Simulation summary

| Compound | Symmetry | System | Functional | Remark | Result | experiment |
|---|---|---|---|---|---|---|
| InScO$_{3}$ | R32, No. 155 | - | LDA | - | calculated energy band gap 2.85 eV | - |
| ScSi2NbTe8 | Cm | - | PBEsol | - | average distance from Si to its 4 nearest neighbors 2.643 Å | - |
| MoW$_{3}$Te$_{4}$Se$_{4}$ | Pm, No. 6 | - | PBE+D3(BJ) | - | formation energy from the elements -0.31 eV/atom | - |
| Ag$_{2}$Mg | Cmcm, No. 63 | neutral vacant Ag site, 36-atom supercell, Mg-rich conditions | PET-OMat-S (machine-learned potential) | - | defect formation energy 0.57 eV | - |
| ordered Hf$_{0.25}$Ti$_{0.75}$O$_{2}$ | I-42m, No. 121 | - | optB88-vdW | - | formation energy from the elements -3.48 eV/atom | - |
| GaBi$_{3}$O$_{6}$ | R3, No. 146 | - | PBE | - | electron effective mass 1.45 m0 | - |
| CdZnP2S6 | C2 | sheet, 2 layers | HSE06 | - | electron affinity (EA) 3.56 eV | - |
| NbMoSe4 | Pmma | - | PET-MAD-S 1.6 (machine-learned potential) | doubtful: it includes the strain energy of another functional's geometry | formation energy from the elements -0.85 eV/atom | - |
| SiCO$_{4}$ (110) surface | C222$_{1}$, No. 20 | 13.3 Å thick film | PBE0@PBE | - | calculated minimum direct band gap 5.962 eV | - |
| ordered MoS$_{1.25}$Te$_{0.75}$ | P3m1, No. 156 | vanadium incorporated on the Mo sublattice (site 4 of 4), on 1 of 16 sublattice sites | r²SCAN | doubtful: it includes the strain energy of another functional's geometry | substitution energy E$_{sub}$ -0.01 eV | - |
| Ru$_{2}$SrBaO$_{6}$ | Amm2, No. 38 | neutral vacant O site (site 3 of 4), 30 atoms per supercell | PBEsol | - | electronic density of states near the Fermi level (within about 0.4 eV) 0.598 states/eV per atom | - |
| In$_{3}$PAs$_{2}$ | C2, No. 5 | - | SevenNet-l3i5+D3(BJ) (machine-learned potential) | - | Voigt–Reuss–Hill shear modulus 25.13 GPa; Hill-averaged Young's modulus 65.76 GPa; Poisson's ratio (Voigt–Reuss–Hill average) 0.308; empirically estimated Vickers hardness 3.794 GPa; longitudinal sound velocity v$_{l}$ (polycrystalline) 4.149 km/s; transverse acoustic velocity v$_{T}$ in polycrystalline form 2.184 km/s | - |
| ordered Ge$_{0.5}$Si$_{0.5}$C (11-20) surface | R3m, No. 160 | 6.3 Å thick film | PBEsol | - | ⟨d$_{NN}$⟩ 1.693 Å; separation of the film's two opposite outermost atomic planes 5.132 Å; shortest interatomic distance 1.336 Å | - |
| Sn$_{5}$Ba (11-20) surface | P6/mmm, No. 191 | 8.0 Å thick film | PBEsol | doubtful | electronic density of states near the Fermi level (within about 0.2 eV) 0.693 states/eV per atom | - |
| CuAu$_{3}$ | P4/mmm, No. 123 | Cd incorporated on the Cu sublattice, on 1 of 8 sublattice sites | PET-OMat-S (machine-learned potential) | - | substitution energy E$_{sub}$ -0.02 eV | - |
| Hf2Zr2S4Te3Se | - | sheet | HSE06 | doubtful: it includes the strain energy of another functional's geometry | mixing enthalpy ΔH$_{mix}$ with respect to HfZrS$_{2}$Se$_{2}$ and HfZrS$_{2}$Te$_{2}$ in the same 2D structure 0.555 meV atom⁻¹ | - |
| nickel monoaluminide (001) surface | Pmmn, No. 59 | 10.2 Å thick film | PBE | - | ⟨d$_{NN}$⟩ 2.447 Å; separation of the film's two opposite outermost atomic planes 8.447 Å; shortest interatomic distance 2.440 Å | - |
| MoTiSi$_{2}$ (100) surface | P2$_{1}$/m, No. 11 | 9.7 Å thick film | PBEsol | - | γ$_{surf}$ 1.85 J/m2 | - |
| TaNbC | P3m1 | (11-20) surface, 7.8 Å film | PBE | - | ⟨d$_{NN}$⟩ 2.125 Å; separation of the film's two opposite outermost atomic planes 6.124 Å; shortest interatomic distance 2.090 Å | - |
| ordered W$_{0.5}$Mo$_{0.5}$S$_{2}$ | P-6m2, No. 187 | N incorporated on the S sublattice (next to 3 W), on 1 of 16 sublattice sites | PBE+D3(BJ) | - | cell parameter a 3.141 Å; c-axis length 12.03 Å; ⟨d⟩ from the doped site to its 3 NNs 2.014 Å; lattice volume change on a per-atom basis -1.302 % | - |
| Nb$_{2}$TaCN$_{2}$ (001) surface | Immm, No. 71 | 9.5 Å thick film | PBE | - | ⟨d$_{NN}$⟩ 2.131 Å; separation of the film's two opposite outermost atomic planes 7.718 Å; shortest interatomic distance 2.066 Å | - |
| GaIn$_{3}$Te$_{2}$SeS | Cm, No. 8 | - | MACE-MPA-0+D3(BJ) (machine-learned potential) | - | volume per atom 30.5 A^3/atom | - |
| zinc blende aluminium phosphide (110) surface | F-43m, No. 216 | 13.5 Å thick film | HSE03 | - | calculated minimum direct band gap 1.956 eV | bulk AlP (cubic, F-43m): smallest direct gap = 3.6 eV (4.2 K, at Γ point) |
| ordered Hf$_{0.5}$Ti$_{0.5}$S$_{2}$ (010) surface | Pc, No. 7 | 6.2 Å thick film | PBE | - | electron affinity (EA) 5.33 eV | - |